Simulation summary

[HSE06] ferroelectric orthorhombic hafnium dioxide, complex formed by substitutional Ta on the Hf site and substitutional Sc on the Hf site (remark: some electrons of Sc_Hf–Ta_Hf(-4) may be the host's own; some electrons of Ta_Hf(-3) may be the host's own): binding energy E_b (Sc_Hf⁻ + Ta_Hf³⁻ → (Sc_Hf-Ta_Hf)⁴⁻, positive = bound) = -0.32 eV